First-principles data

* the aqueous cleavage of the Al-O bond of Al(OH)2(H2O)-OAl(OH)2(H2O) (a cluster model of Al2O3) by H2SO4, 3 further explicit waters, etchant at 1 mol/L, its parts already together, a path on which the metal first binds the new group: LC-ωPBE-D3(BJ)/SMD//B3LYP-D4 (remark: this method missed its lab check; the metal has fewer neighbors than in many solids, so may react far more easily than its film; the metal may hold too few waters; ωB97M-V's barriers on metals are below measured ones; forms with a further bridge, which can be much lower, were left out) Gibbs energy barrier at 25 °C (largest rise from the reactants or any minimum reached first) 65.6 kJ/mol, log10 of the Eyring rate per bond in s⁻¹ (25 °C, 1 mol/L of preassociated etchant) 1.3
* slab of Si(001) with an otherwise unterminated 2×1 surface, band of the symmetric Si-H stretch of SiH2 bonded to two Si (one mode per cell) at the reacting site before the step SiH2* → Si* + H2(g) (bridging the two atoms of one dimer (Si and Si)), 2.4 nm² cell: r2SCAN+rVV10 (remark: not checked against measurements; this method's intensities are noisy on Si and Ge, and weak ones by twofold or more) infrared intensity (per cell, field normal to the surface) 40 km/mol
* Mo((CH3)3CN)2(N(CH3)2)2 adsorbed on Mo(110) precovered with 3.4 N(CH3)2 per nm², 1.75 nm² cell: optB88-vdW//rev-vdW-DF2 (remark: the same calculation in rev-vdW-DF2 missed its lab check on clean surfaces; it binds differently on the clean surface) change in adsorption energy from the clean surface (positive if weaker) 3.77 eV
* amorphous Ga2O3 (a-Ga2O3), O atom (bonded to 3 Ga; 2.72 Å from the defect) at interstitial H (charge +1; as a hydroxyl; nearest metals Ga at 2.4 Å, Ga at 2.6 Å, Ga at 2.6 Å, Ga at 3.1 Å and Ga at 3.4 Å): LAK on r2SCAN geometries (remark: such values missed their lab check; a learned potential made the glass; includes a lasting rearrangement of the glass) quadrupole coupling C_Q of ¹⁷O 5.38 MHz